Computed values

With r2SCAN, we obtain for BaZnAlF7 (C2/c) a computed band gap of 6.23 eV.
With HSE06, we obtain for TiGeO₄ (P3₁21, no. 152) a computed band gap of 6.33 eV.
With HSE06, we obtain for the manganese uranium nitride MnU₄N₈ (P-1, no. 2) a computed band gap of 0.00 eV.
Calculations on Li6TaSb17O48 (C2/m) with HSE06 yield a computed band gap of 2.58 eV.
With r²SCAN+rVV10, we obtain for SnCdAg₂Se₂S₂ (Pm, no. 6) a computed band gap of 0.00 eV.
With HSE06, we obtain for the sodium silver aluminum selenide NaAgAl₂Se₄ (I-4, no. 82) a computed band gap of 2.84 eV.
With HSE06, we obtain for Mg₄S₃O₁₆Se (P-4m2, no. 115) a computed band gap of 6.15 eV.
Calculations on PbCu16Zn7Ge7SiS32 (P1) with r²SCANh yield a computed band gap of 1.03 eV.
With HSE06, we obtain for SnVO₇P (P-1, no. 2) a computed band gap of 4.94 eV.
Calculations on the barium copper niobium oxide Ba₂CuNbO₆ (Fm-3m, no. 225) with HSE06 yield a computed band gap of 2.01 eV.
With DD-r²SCANH with spin-orbit coupling, we obtain for Cs2PbTiO4 (R-3m) a computed band gap of 6.04 eV.
With r²SCAN+rVV10, we obtain for ordered Rb₀.₅Li₁.₅ScSbTe (R3m, no. 160) a computed band gap of 0.63 eV.
Calculations on B₆O₃N₄ (P31m, no. 157) with r2SCAN yield a computed band gap of 4.73 eV.
With rev-vdW-DF2, we obtain for the hafnium tantalum palladium selenide Hf₂Ta₂PdSe (P4/nmm, no. 129) a computed band gap of 0.00 eV.
With r²SCAN+rVV10, we obtain for the barium silver scandium telluride BaAgScTe₃ (Cmcm, no. 63) a computed band gap of 0.64 eV.
With HSE06, we obtain for Mn₁₅CuSe₁₅At (Cm, no. 8) a computed band gap of 2.53 eV.
Calculations on ordered Ca₄Mg₀.₅Cd₁.₅As₂Te₃ (P-3m1, no. 164) with r²SCAN+rVV10 yield a computed band gap of 1.46 eV.
Calculations on Zn₂Mg₉As₄Te₅ (R-3m, no. 166) with evGW0 yield a computed band gap of 1.82 eV.
Calculations on LuCo2P2 (I4/mmm) with r2SCAN yield a computed band gap of 0.00 eV.
Calculations on K4SnSe4 (P-421c) with HSE06 yield a computed band gap of 2.85 eV.
With HSEsol, we obtain for beryllium tungstate (BeWO₄) (F-43m, no. 216) a computed band gap of 6.43 eV.
With r²SCAN+rVV10, we obtain for the actinium telluride AcTe (Fm-3m, no. 225) a computed band gap of 0.00 eV.
With HSE06, we obtain for the titanium tin oxide Ti₄SnO₁₀ (P-1, no. 2) a computed band gap of 3.45 eV.
Calculations on the K-Ir-Ag-Sn compound K₄IrAgSn₉ (Fmm2, no. 42) with r²SCAN+rVV10 yield a computed band gap of 0.57 eV.